First-principles data

perovskite BaTiO3 with 6 Pb for Ba in 8 formula units, one quasi-random cell, stress-free by HSE06 on r2SCAN+rVV10 geometries (remark: not checked against measurements) => energy measured from the phase-separated perovskites 0.25 BaTiO₃ + 0.75 PbTiO₃ 23.3 meV per formula unit